Task: estimate the rev-vdW-DF2 result for an ordered monolayer of the carboxylic acid C11H5F17O2 (R-COOH → RCOO* + ½ H2, R = 1H,1H,2H,2H-perfluorodecyl) on clean titanium (0001) surface (2.25 × 10¹⁴ molecules/cm², 1 per cell) (remark: this kind of calculation missed its lab check; r2SCAN+rVV10's magnetism here may be an artefact; such tilts were far too large; a carboxylate has bent over, and binds through its carbon too; without spin, though the layer may be magnetic).
Answer: tilt of the tails from the surface normal 60 degrees

Task: estimate the r2SCAN result for an O atom (bonded to 1 In and 2 Zn; 3.54 Å from the defect) at an O vacancy holding one H (charge -1; as H on metal; the missing O was bonded to 3 Ga; nearest metals Ga at 1.7 Å, Ga at 2.0 Å, Ga at 2.2 Å, Ga at 3.0 Å and Zn at 3.3 Å) in amorphous InGaZnO4 (cooled at 3 K/ps) (remark: not checked against measurements; a learned potential made the glass; metals trap two of the electrons, and in HSE06 such forms are almost never as stable as charge +1; without the cell's charged background, about 0.2 eV higher per unit of positive charge; with the core hole its sign may differ).
Answer: initial-state O 1s binding-energy shift (relative to its element's mean in the defect-free film) -0.95 eV and initial-state O 1s binding-energy shift (relative to the same atom without the defect) -0.02 eV

Q: What does r2SCAN give for boron at the aluminum position paired with boron at the aluminum position in 2H-aluminium nitride (charge +1, C1 symmetry, local vibrational mode: the 2nd highest of 2)?
A: The harmonic wavenumber is 958 cm-1 and the harmonic wavenumber (¹⁰B in place of ¹¹B at both of the defect's B) is 987 cm-1.

Task: estimate the r2SCAN result for an In atom (bonded to 4 O and 1 H; to 5 O without the defect; 1.94 Å from the defect) at interstitial H (charge -1; as H on metal; nearest metals In at 1.9 Å, In at 1.9 Å, Ga at 2.3 Å, In at 3.2 Å and Ga at 3.3 Å) in amorphous indium gallium oxide with an atomic In:Ga ratio of 2:1 (remark: such values missed their lab check, which had only other elements; a learned potential made the glass; usually not the lowest form at this charge).
Answer: quadrupole coupling C_Q of ¹¹⁵In 287 MHz and field-gradient asymmetry η 0.65

Q: What does r²SCAN+rVV10 on rescaled r²SCAN geometries give for one He atom captured by the Si monovacancy in trimolybdenum silicide (Pm-3n) (He trapped near a single Mo_Si antisite, 2 Mo/4 Si coordination, vacancy formation counted, referenced to He(g) and pure Si) (remark: not checked against measurements)?
A: The solution energy (without zero-point energy) is 6.21 eV and the solution energy (with zero-point energy from r2SCAN) is 6.31 eV.

Task: estimate the r²SCAN+rVV10 result for substitutional As on the Se site in freestanding 1T-HfSe2 monolayer (remark: a shallow level, mostly set by the cell's size; depends on the cell's size; one charge is never the lowest in HSE06 (negative U); such values missed their lab check).
Answer: transition level above valence band (0/-1) 0.22 eV, transition level below conduction band (0/-1) 0.73 eV and transition level relative to the vacuum level (0/-1) -5.67 eV

Task: estimate the HSE06-D3(BJ)//r²SCAN+rVV10 result for the reaction Si-H* + SiH3(NMe2) → Si-SiH3* + HNMe2 (ligand exchange on a hydrogen-ended surface) on H-saturated Si(100)-2×1 (two H per dimer, one on each Si) (in-plane supercell area of 1.18 nm²) (remark: its k-points omit Γ, so the gap may be too wide).
Answer: calculated gap of the thin slab with its surface states (before the step) 2.12 eV, highest occupied level of the slab (before the step, relative to vacuum) -5.50 eV, lowest unoccupied level of the slab (before the step, relative to vacuum) -3.38 eV, calculated gap of the thin slab with its surface states (at the transition state) 1.98 eV, calculated gap of the thin slab with its surface states (after the step, with any gaseous product gone) 2.13 eV and highest occupied level of the slab (after the step, with any gaseous product gone, relative to vacuum) -5.52 eV

Q: What does r2SCAN give for niobium(III) nitride (Fm-3m) (uniaxial tension along [111] superimposed on a constant hydrostatic tensile stress of 2 GPa, other stress components relaxed, stress and strain relative to the hydrostatic state) (remark: in r2SCAN the structure is unstable, or nearly so, even before it's strained)?
A: The strain enthalpy (at 30% tensile strain) is 544.9 meV/atom, the strain enthalpy (at 32.5% tensile strain) is 650.1 meV/atom, the strain enthalpy (at 35% tensile strain) is 763.4 meV/atom, the strain enthalpy (at 37.5% tensile strain) is 884.0 meV/atom, the strain enthalpy (at 40% tensile strain) is 1010.9 meV/atom and the strain enthalpy (at 42.5% tensile strain) is 1142.8 meV/atom.